Al2AsP [R3m] (1 + 1 superlattice) was studied in DFT (PBEsol), where its one-third of the trace of the high-frequency dielectric tensor equals 8.897 and its long-wavelength index of refraction (isotropic average) equals 2.983.